Simulation summary

1. LaY2Fe4Rh2GeSi5 in Cmcm: r²SCAN volume 16.6 Å³/atom
2. Mg3TeS2 in Cmc21, #36: r²SCAN+rVV10 volume 25.6 Å³/atom
3. Y2Co2Se5 in P42/nmc, #137: r²SCAN+rVV10 volume 23.3 Å³/atom
4. Mg3N2 in R-3c: r²SCAN volume 12.0 Å³/atom